Simulation summary

DFT-r2SCAN predicts that a Ga atom (bonded to 4 O; 3.85 Å from the defect) at interstitial H (charge -1; as a hydroxyl; nearest metals Zn at 2.5 Å, Zn at 2.5 Å, Zn at 3.2 Å, Ga at 3.6 Å and In at 3.6 Å) in InGaZnO4 in a low-density amorphous state at 4.75 g/cm³ (remark: such values missed their lab check; a learned potential made the glass; metals trap two of the electrons, and in HSE06 such forms are almost never as stable as charge +1) has a quadrupole coupling C_Q of ⁷¹Ga of 23.5 MHz and a field-gradient asymmetry η of 0.72.